Within MS2, TiPtSe4 [P-3m1] (+2% biaxial strain in the (0001) plane) is found to have a DOS within ~0.2 eV of E$_{F}$ of 0.250 states/eV per atom.

Within BLYP, Cd$_{3}$SnS$_{4}$ [Cmmm, orthorhombic] is found to have a DOS within ~0.2 eV of E$_{F}$ of 0.135 states/eV per atom.

Within revPBE+D3(BJ), GaAl$_{6}$ [C2/m, monoclinic] (remark: doubtful: the k-mesh, or the interpolation on it, may be too coarse) is found to have a DOS within ~0.2 eV of E$_{F}$ of 0.391 states/eV per atom.

Within DFT-LDA, Ag$_{2}$HgTiO$_{4}$ [P-3m1, trigonal] is found to have a DOS within ~0.2 eV of E$_{F}$ of 0.946 states/eV per atom.